one Cu atom on free-standing monolayer 1H-MoTe2 with O in place of one Te of the upper face by RPBE on r²SCAN+rVV10 geometries (remark: the same calculation in r2SCAN+rVV10 missed its lab check) => binding energy (at its deepest site, against the free atom, positive if bound) 0.75 eV, energy relative to the free atom (at the transition state for passing through) 0.20 eV, energy relative to an adatom on the pristine sheet (at its deepest site) 0.01 eV, energy relative to an adatom on the pristine sheet (at the transition state for passing through) 0.96 eV